We ran r²SCAN on an interstitial chlorine atom (Cl_{i}) in hexagonal La2O3 (remark: the guest may have taken a host atom's site; this charge state isn't settled) and found that its shortest Cl–La separation, defect charge +2 is 2.88 Å and its shortest Cl–La separation, defect charge 0 is 2.90 Å.